Calculated properties

P42/nmc HfO2 with 75 cation% Zr layered plane by plane into adjacent cation planes normal to the polar phase's c-axis (Zr24Hf8O64 supercell, zero stress) was studied in DFT (PBEsol), where its shortest edge of the pseudocubic cell equals 5.063 Å, its middle edge of the pseudocubic cell equals 5.063 Å and its longest edge of the pseudocubic cell equals 5.176 Å.